Computed values

bare NiSi(010), in the setting Pnma, whose b is the shortest axis, surface Ni atom (bonded to H and 4 Si, and to Si of the adsorbate; 0.2 Å above the adsorbate-free surface's top heavy atom) beside reacted trisilylamine (split into H7NSi3 (on Ni and Si), H (on Si) and H (on Ni)), coverage 0.89 per nm² by r²SCAN+rVV10 (remark: the thin slab distorts; the surface is metastable, as it has a lower form; other products may be lower) -> bond length Ni-H 1.52 Å, shortest bond length Ni-Si 2.26 Å, longest bond length Ni-Si 2.38 Å, bond length Ni-Si (to the adsorbate) 2.23 Å
clean NiAl(110) slab, surface Ni atom (bonded to H, 6 Al and 4 Ni, and to B of the adsorbate; 0.1 Å below the adsorbate-free surface's top heavy atom) beside intact adsorbed BH3, θ = 1.08 nm⁻² by r²SCAN+rVV10 -> bond length Ni-H 1.64 Å, shortest bond length Ni-Al 2.46 Å, longest bond length Ni-Al 2.58 Å, shortest bond length Ni-Ni 2.74 Å, longest bond length Ni-Ni 2.93 Å, bond length Ni-B (to the adsorbate) 2.13 Å